First-principles data

ZnCrF7 in Imma; r²SCAN+rVV10; enthalpy of formation: -2.49 eV/atom
MnF2 in I41/amd; r²SCAN+U; enthalpy of formation: -2.92 eV/atom; vs lab value: MnF2 (P42/mnm): formation enthalpy -190 kcal/mol (298 K)
Pr2SeS2 in Pnma; r²SCAN+rVV10; enthalpy of formation: -2.35 eV/atom
PbCd7Cl12F6 in P312; HSE06+D3; enthalpy of formation: -1.54 eV/atom